Simulation summary

Task: estimate the PBE+U result for FeZn2V2O8 [Cmce, no. 64].
Answer: magnetic moment 0.31 μB/atom

Q: What does PBE give for Fe12Co9Ga2B6 [Fm-3m, no. 225]?
A: The magnetic moment is 1.13 μB/atom.

Q: What does HSE06 give for Mn2PI [Cm, no. 8] (-3% uniaxial strain along [100], other dimensions held)?
A: The magnetic moment is 0.00 μB/atom.

Q: What does PBE give for Lu6Co2Al [Immm, no. 71]?
A: The magnetic moment is 0.00 μB/atom.

Task: estimate the AM05 result for Fe [Fm-3m] (remark: doubtful).
Answer: magnetic moment 0.35 μB/atom
Experiment gives Fe (α, bcc) a saturation moment per atom of 2.2 μB (low temperature).

Task: estimate the PW91 result for RhCo2 [P-3m1].
Answer: magnetic moment 1.34 μB/atom

Task: estimate the r2SCAN result for Ba2CrAlO5 [Imma].
Answer: magnetic moment 0.00 μB/atom

Task: estimate the r2SCAN result for MgCr2O4 [Fd-3m, no. 227] (remark: not the ground state).
Answer: magnetic moment 0.86 μB/atom

Task: estimate the r2SCAN result for BaCaFeNbO6 [F-43m, no. 216].
Answer: magnetic moment 0.50 μB/atom

Task: estimate the PBE result for MnCoPd3Pt3 [Pmm2, no. 25] (on the lattice of MnCoPd3Fe3).
Answer: magnetic moment 0.92 μB/atom

Q: What does PBEsol give for BaMnO3 [R3m, no. 160] (+1.5% biaxial strain in the (0001) plane)?
A: The magnetic moment is 0.20 μB/atom.

Q: What does revPBE+U give for MnS [R-3m, no. 166]?
A: The magnetic moment is 0.00 μB/atom.